r2SCAN+rVV10 gives MgSe (Cmcm) an average volume per atom of 22.1 Å^3/atom.
Experiment gives Bi2Ti2O7 (Fd-3m) a band gap of 2.8 eV (pyrochlore, approximate). DD-r2SCANH with spin-orbit coupling predicts that Bi2Ti2O7 (Fd-3m) has a calculated band gap of 3.54 eV.
r2SCAN+rVV10 gives Cs6Cd6Te11 (Pmc21) a calculated density of 5.18 g/cm3, a decomposition energy (negative if stable) of 18 meV atom⁻¹ and a cohesive energy (E_coh) of 2.61 eV atom⁻¹.
r2SCAN+rVV10 predicts that the (101) surface plane of O2SrZn (Pnma) has a γ_surf of 1.11 J/m^2.
r2SCAN+rVV10 gives the (31-1) surface plane of Bi2O5 (C2/c) a WF of 6.30 eV.
Meep, on r2SCAN with the gap of HSE06 predicts that ordered Hf0.5Ti0.5O2 (Pca2_1) has a flat-lens zone efficiency at λ = 365 nm of 82 %.
r²SCAN gives NiS (Fm-3m) a net magnetization of 0.00 μ_B/atom.
r²SCAN predicts that ordered Cd0.125Zn0.875Se (F-43m) has a calculated band gap of 1.68 eV.